Ti8Cd2CuAg (space group Pmm2) by PBEsol -> density of electronic states g(E) within roughly 0.4 eV on either side of the Fermi level 0.920 states/eV per atom, isotropic shear modulus μ (Hill approximation) 38.86 GPa, modulus of elasticity (Hill average) 104.9 GPa, largest normal-mode wavenumber at the simulation cell's Brillouin-zone center 286.0 1/cm, ν (Hill average) 0.349, polycrystalline longitudinal elastic wave velocity v_l 5.088 km s⁻¹
MgHfPd₂ (space group Cmmm, orthorhombic) by r2SCAN-L -> density of electronic states g(E) within roughly 0.4 eV on either side of the Fermi level 0.589 states/eV per atom
Mg₂Cu₃P (space group P6₃/mmc, hexagonal), C-on-P substitution, substitution level 1/6 by r2SCAN+SOC -> density of electronic states g(E) within roughly 0.4 eV on either side of the Fermi level 0.201 states/eV per atom
Hf₅Co₂Sb (space group Fmmm, orthorhombic), neutral Sb monovacancy, simulation box of 32 atoms by r2SCAN -> density of electronic states g(E) within roughly 0.4 eV on either side of the Fermi level 0.942 states/eV per atom
Sc2TiRh5B2 (space group P4/mbm), C substituting for B, 1 in 8 by r2SCAN+SOC -> density of electronic states g(E) within roughly 0.4 eV on either side of the Fermi level 0.304 states/eV per atom
V₆WGe (space group Pm3̄, cubic), neutral Ge monovacancy, simulation box of 32 atoms by optPBE-vdW -> density of electronic states g(E) within roughly 0.4 eV on either side of the Fermi level 1.143 states/eV per atom
Ti2HfCN2 (space group P-3m1) by HISS -> density of electronic states g(E) within roughly 0.4 eV on either side of the Fermi level 0.252 states/eV per atom
Hg₂NbF₆ (space group P3̄1m, trigonal), neutral F monovacancy, simulation box of 27 atoms by r2SCAN+SOC -> density of electronic states g(E) within roughly 0.4 eV on either side of the Fermi level 0.038 states/eV per atom
SnPtS2Te2 (space group P3m1), Cl substituting for S (site 1 of 2), 1 in 8 by vdW-DF3-opt1 -> density of electronic states g(E) within roughly 0.4 eV on either side of the Fermi level 0.397 states/eV per atom
C15 ZrCr₂, Y-on-Zr substitution, substitution level 1/8 by PBEsol (remark: doubtful: the average over energy may be far from the value at the Fermi level itself, and can even change the other way) -> density of electronic states g(E) within roughly 0.4 eV on either side of the Fermi level 0.950 states/eV per atom
Mo2Ga2C (space group P63/mmc) by HSEsol -> density of electronic states g(E) within roughly 0.4 eV on either side of the Fermi level 0.302 states/eV per atom, isotropic shear modulus μ (Hill approximation) 107.6 GPa, modulus of elasticity (Hill average) 270.9 GPa, c11 312.4 GPa, c12 95.77 GPa, c13 116.5 GPa
B2 RuAl (space group Pm3̄m, cubic), Sc-on-Ru substitution, substitution level 1/16 by OFR2 -> density of electronic states g(E) within roughly 0.4 eV on either side of the Fermi level 0.764 states/eV per atom